DFT results

tetragonal ZnIn<sub>2</sub> (I4/mcm)
functional: PBEsol
V/N: 21.6 Å³/atom

rhombohedral Sn<sub>2</sub>Hg<sub>2</sub>ZnS<sub>5</sub> (R3m)
functional: PBEsol
V/N: 26.6 Å³/atom

TaNO (C2/m), +2.4% biaxial strain in the (100) plane
functional: r2SCAN+SOC
elastic strain energy: 17.60 meV atom⁻¹
mean biaxial stress (tension positive): 8.673 GPa

trigonal InPbS<sub>3</sub> (P-31m)
functional: rVV10
V/N: 29.1 Å³/atom